Computed values

crystal & case & theory & outer atoms move out from slab middle (Ni) [Å] \\
\hline
D0a MoNi$_3$ & (010)-oriented surface, terminated by half a plane of Ni over MoNi & r²SCAN & -0.19 \\